Computed values

Compound & Space group & Method & E_mix (ref. CdZnTe2 and CdZnSe2, both P-4m2) [meV/atom] \\
\hline
CdZnTeSe & No. 25 & MACE-MPA-0+D3(BJ) (machine-learned potential) & 18.56 \\